First-principles data

Crystal & Case & Theory & ¹³C isotropic hyperfine parameter a_iso [MHz] & b(¹³C) (where A∥ = a + 2b) [MHz] & net spin within the atom's Voronoi cell [electrons] \\
\hline
4H-SiC & C monovacancy neighboring Si-site As, 4H polytype, charge 0, spin 1/2, on the hexagonal site of Si and the quasi-cubic site of C, about Cs symmetry, nucleus: C with 4 Si at 1.87 to 1.90 Å, 1.88 Å from the atom with the most spin, mean of 2 alike & PBEsol on HSE06 geometries & 24.5 & 3.36 & 0.040 \\